DFT results

* KLaTi2O6 [I-42m], (100) surface, 5.5 Å film: DFT-PBE ionization potential 4.96 eV
* rock-salt BaS, (001) face, 19.3 Å thin film: HSE06@PBE ionization potential 4.91 eV [experiment: BaS (cubic, Fm-3m): ionisation energy = 4.9 eV (298 K, photoelectric threshold)]